When SnGeTe<sub>2</sub> [Pm] is calculated with r2SCAN+rVV10, the r2SCAN-BTE phonon thermal conductivity at 300 K, maximised over all directions is 2.93 W/m-K.
We ran MPB, on r2SCAN with the gap of HSE06 on CdZn<sub>2</sub>S<sub>3</sub> [Cc] and found that its smallest distance between the centers of two waveguides for 1550 nm light is 1875 nm.
When CdGa<sub>4</sub>Sb<sub>4</sub>S [R3m] is calculated with rev-vdW-DF2, the average volume per atom is 29 Å^3/atom.
When Y3Sb5O12 [I-43m] is calculated with r²SCAN, the r2SCAN-BTE phonon thermal conductivity at 300 K, maximised over all directions is 1.67 W/m-K.
We ran HSE06 on Li2CdSnS4 [Pmn21] and found that its largest principal value of the lattice thermal conductivity tensor at 300 K (HSE06, phonon BTE) is 8.15 W/m-K.
We ran r²SCAN on a (211)-oriented surface of CsSH [I4/m] and found that its γ<sub>surf</sub> is 0.2 J m⁻².
We ran r2SCAN+rVV10 on Pt<sub>2</sub>SnBi<sub>3</sub> [R-3] and found that its calculated density is 12.63 g cm⁻³, its energy relative to competing phases is 66 meV per atom, its energy of cohesion is 4.17 eV atom⁻¹ and its total density of states (TDOS) at E<sub>F</sub> is 0.36 per eV per atom.
We ran linear response in r2SCAN on Sc<sub>3</sub>IrB<sub>7</sub> [Cmcm] and found that its EPC constant λ is 0.24.
When a (010)-oriented surface of Na<sub>3</sub>HfNbSi<sub>3</sub>O<sub>12</sub> [Cc] is calculated with r²SCAN (remark: perhaps lowered by a distortion), the γ<sub>surf</sub> is 1.4 J m⁻².
When alpha-Sr<sub>2</sub>CrO<sub>4</sub> is calculated with r²SCAN, the middle principal plasma frequency normalised by the highest is 0.05, the solar-weighted absorptance of a planar surface is 79 %, the visible light transmission (VLT) at 10 nm film thickness is 75 %, the LSPR quality factor −ε′/ε″ (λ = 633 nm) is 0.00, the R at 633 nm is 19 % and the average interband ε<sub>2</sub> from 800 to 2500 nm is 0.7.
In experiments on ZnCu2GeS4 (Pmn21), the density is 4.37 g/cm³ (orthorhombic, experimental density). We ran r²SCAN on orthorhombic ZnCu$_2$GeS$_4$ and found that its calculated density is 4.40 g cm⁻³, its energy relative to competing phases is 6 meV per atom and its energy of cohesion is 3.67 eV atom⁻¹.
We ran r²SCAN on IrAuIn<sub>4</sub> [P4/mmm] and found that its G-modulus is 29 GPa and its modulus of elasticity in tension is 79 GPa.